r²SCAN+U shifted to the HSE06 gap gives Li3VSiO4(CO3) (P21/m) a refractive index n at 39° from [100] (λ = 589 nm) of 1.67, a refractive index at 589 nm for light polarized at 3° to b of 1.68 and a principal index of refraction at λ = 589 nm with vibration direction 34° from c of 1.75.